According to harmonic transition-state theory on r2SCAN+rVV10//rev-vdW-DF2, the reaction Ru(acac)2(CO)2* + O* → Ru(acac)2(CO)* + CO2* on Ru(10-15) (acac: acetylacetonate) (remark: the same calculation in rev-vdW-DF2 missed its lab check on barriers; only an estimate, as no saddle converged) has a log10 of the forward rate constant in s⁻¹ at 200 °C, per site at unit coverages of -4.3, a log10 of the forward rate constant in s⁻¹ at 300 °C, per site at unit coverages of -1.0, a log10 of the forward rate constant in s⁻¹ at 400 °C, per site at unit coverages of 1.3 and a 300 °C reverse rate constant per site at unit coverages, log10(k/s⁻¹) of -15.8.